Computed values

r²SCAN with a full core hole run on low-density a-InGaZnO₄ (ρ = 4.75 g/cm³), O atom (neighbours Zn at 2.03 Å (which has 5 O), In at 2.04 Å (4 O), In at 2.13 Å (5 O); 2.52 Å from the defect) at an O vacancy (charge +2; the missing O was bonded to 3 In; nearest metals In at 2.2 Å, In at 2.3 Å, In at 2.6 Å, Ga at 3.3 Å and Zn at 3.7 Å), broadening of 1 eV, energy axis shifted so the ZnO peak matches experiment (remark: such values missed their lab check; a learned potential made the glass; includes a lasting rearrangement of the glass) finished: energy position of peak 5 of 6 in the O K-edge X-ray absorption near-edge structure = 543.1 eV, energy position of peak 6 of 6 in the O K-edge X-ray absorption near-edge structure = 546.7 eV